Computed values

crystal; theory; net magnetic moment μ [Bohr magnetons per atom]
matlockite-type SrClF; r2SCAN+rVV10; 0.00